1. Si(100)-(2×1), with one F on each dimer atom, C atom (in C5H2F6O2; bonded to 3 F and C; C-F 1.34 Å, C-C 1.52 Å) of reacted hexafluoroacetylacetone (enol) (inserted into a surface Si-Si bond), coverage 0.85 per nm²: r2SCAN ΔSCF on r2SCAN+rVV10 geometries (remark: not checked against measurements; other products may be lower) C 1s CLS (reference: C in gas-phase Hhfac, bonded to 3 F and C, heavy-neighbour distances 1.32, 1.34, 1.35, 1.54 Å) -0.98 eV, initial-state part of the C 1s shift (relative to C bonded to 3 F and C in gaseous Hhfac, 1.32, 1.34, 1.35 and 1.54 Å from its heavy neighbours) 0.10 eV, final-state (screening) part of the C 1s shift (relative to C bonded to 3 F and C in gaseous Hhfac, 1.32, 1.34, 1.35 and 1.54 Å from its heavy neighbours) -1.08 eV
2. TiC (No. 225), vacancy-assisted Pd migration, replacing carbon, with a carbon-site vacancy as its partner: RPBE on r2SCAN geometries (remark: not checked against measurements) solute–vacancy binding enthalpy at 0 K (positive when the pair is bound) 0.14 eV
3. amorphous InGaZnO_x (In/Ga/Zn molar ratio 10/1/1), In atom (bonded to 5 O; 2.67 Å from the defect) at interstitial H (charge -1; as a hydroxyl; nearest metals In at 2.3 Å, Zn at 2.4 Å, In at 2.5 Å, In at 2.7 Å and In at 2.9 Å): LAK on r2SCAN geometries (remark: such values missed their lab check, which had only other elements; a learned potential made the glass; it may ionize in a larger cell; metals trap two of the electrons, and in HSE06 such forms are almost never as stable as charge +1; includes a lasting rearrangement of the glass) ¹¹⁵In quadrupolar coupling constant C_Q 148 MHz
4. polar o-Hf0.5Zr0.5O2 co-doped on the cation sublattice with Sc (9.38%) and V (9.38%), at zero stress, single quasirandom Hf13Zr13Sc3V3O64 supercell without domain walls, tensor axes: 1 long axis, 3 along P (P = 0 in fluorite): HSE06 (remark: not checked against measurements) C44 74 GPa, C55 38 GPa, C66 54 GPa
5. hydroxylated α-cristobalite SiO2(101) (single silanols, 4.9 OH/nm²), N atom (in a molecule with no bond to the surface; bonded to 2 C and Hf; accepting an H bond from O; one of 3 alike) of intact adsorbed HfCp(NMe2)3, surface concentration Γ = 0.61 nm⁻²: r2SCAN ΔSCF on r2SCAN+rVV10 geometries (remark: not checked against measurements) core-level shift of N 1s, referenced to N bonded to 2 C and Hf in isolated HfCp(NMe2)3, mean of 3 such atoms 0.74 eV, initial-state part of the N 1s shift relative to N bonded to 2 C and Hf in gaseous HfCp(NMe2)3, a mean over 3 such atoms 1.27 eV, final-state (screening) part of the N 1s shift relative to N bonded to 2 C and Hf in gaseous HfCp(NMe2)3, a mean over 3 such atoms -0.53 eV
6. InGaZnO4 (amorphous, surface OH: 6.9 nm⁻²), band of the antisymmetric N-C stretch of CH2 bonded to C and N (mixed with the rock of CH3 bonded to C; one mode per cell) at the reacting site before the step O-SiH2(NEt2)* + H2O → O-SiH2(OH)* + HNEt2 (earlier: SiH2(NEt2)2 binds at O-H and loses NEt2 as HNEt2), supercell cross-section 1.2 nm²: PBEsol (remark: not checked against measurements; one small patch, and a learned potential made the glass; rough, from few k-points) sum of the two in-plane components of the infrared intensity per cell 39 km/mol
7. reaction Ru(Me-amd)2(CO)2* → Ru(Me-amd)2(CO)* + CO* on Ru(0001) precovered with 1.9 Me-amd per nm², 1.59 nm² cell, Me-amd: N,N'-dimethylacetamidinate: harmonic transition-state theory on RPBE//rev-vdW-DF2 (remark: no saddle, as the path falls straight to the products; may be too fast, as any rise to the separated fragments isn't counted; the reactant is unbound in this method, so this means little) log10(k_f/s⁻¹) at 200 °C 9.6, log10(k_f/s⁻¹) at 300 °C 10.2, log10(k_f/s⁻¹) at 400 °C 10.6
8. A-type La2O3, N–N complex (N_O–N_O), charge +3, at a 4-fold site of O, C2h symmetry, atom: the other of the defect's two N, with 1 N and 4 La as neighbours: r2SCAN single-atom spring constant k_max along the stiffest direction with all other atoms clamped 92.0 eV/Å², on-site force constant along the intermediate principal axis (all other atoms fixed) 7.86 eV/Å², minimum principal value of the onsite force-constant tensor Φ_ii (all other atoms clamped) 2.18 eV/Å²